First-principles data

1. CuCo2Te4 in I41/amd, P substituting for Te, 1 in 16: DFT (PBEsol) substitutional energy 0.3 eV
2. Rh$_{3}$Pu in Pm$\bar{3}$m, Sn$_{\mathrm{Rh}}$, 1 of 24 replaced: PET-OMat-S (machine-learned potential) substitutional energy -0.6 eV
3. Zn2In2S5 in R3m, P substituting for S (next to 1 Zn), 1 in 20: r²SCAN+D4 substitutional energy 2.3 eV
4. ordered HgS$_{0.5}$Se$_{0.5}$ in I$\bar{4}$2d, Bi$_{\mathrm{Se}}$, 1 of 10 replaced: DFT (PBEsol) substitutional energy 1.6 eV
5. Al$_{4}$Au$_{8}$Ca in C2/m, Ge$_{\mathrm{Al}}$, 1 of 8 replaced: r²SCAN+D3(BJ)-ATM substitutional energy 1.4 eV
6. pyrite-type GeN$_{2}$, B$_{\mathrm{N}}$, 1 of 16 replaced: SevenNet-l3i5 (machine-learned potential) substitutional energy 0.4 eV
7. Al$_{3}$CuNi$_{2}$ in P4/mmm, Au$_{\mathrm{Cu}}$, 1 of 4 replaced: DFT (PBEsol) substitutional energy -0.1 eV
8. zinc-blende mercury telluride, Sn$_{\mathrm{Te}}$, 1 of 16 replaced: SCAN+rVV10 (remark: doubtful) substitutional energy 0.8 eV